Computed values

According to r2SCAN+rVV10, a surface Si atom (bonded to 3 N, and to As of the adsorbate; 0.3 Å below the adsorbate-free surface's top heavy atom) beside reacted AsH3 (split into AsH (on N and Si), H (on Si) and H (on N)) on bare (0001)-oriented β-Si3N4 surface (adsorbate coverage of 0.67 per nm²) (remark: the surface is metastable, as it has a lower form; other products may be lower) has a smallest bonded Si–N distance of 1.71 Å, a largest bond length d(Si–N) of 1.77 Å and a Si–As bond length to the adsorbate of 2.25 Å.